Computed values

Crystal; System; Method; Remark; Site-projected s spin magnetisation (PAW sphere) [electrons]; Atomic p spin population (PAW sphere) [electrons]
low-density a-InGaZnO4 model with ρ = 4.75 g·cm⁻³; "O atom (neighbours Ga at 1.84 Å (which has 3 O), Ga at 1.88 Å (4 O), Zn at 2.17 Å (5 O); 2.23 Å from the defect) at an O vacancy with one H 3.6 Å away (charge 0; as H on metal; the missing O was bonded to 1 In, 2 Ga and 1 Zn; the metals nearest to the vacant site are Ga at 1.8 Å, Zn at 2.7 Å, Ga at 3.0 Å, Ga at 3.4 Å and Ga at 3.7 Å)"; LAK on r²SCAN geometries; "a learned potential made the glass; this form is never the stable one in HSE06"; 0.011; 0.095